Compound; Case; Theory; Remark; Ga 1s binding energy shift without final-state effects, relative to the Ga average in the defect-free film [eV]; Ga 1s binding energy shift in the initial-state approximation, relative to the same atom without the defect [eV]
amorphous InGaZnO4; "Ga atom (bonded to 4 O; 3.67 Å from the defect) at interstitial H (charge -1; as a hydroxyl; nearest metals Zn at 2.4 Å, Zn at 2.5 Å, In at 2.6 Å, Zn at 3.0 Å and Ga at 3.4 Å)"; r2SCAN; "not checked against measurements; a learned potential made the glass; metals trap two of the electrons, and in HSE06 such forms are almost never as stable as charge +1; without the cell's charged background, about 0.2 eV higher per unit of positive charge; with the core hole its sign may differ"; 0.29; 0.23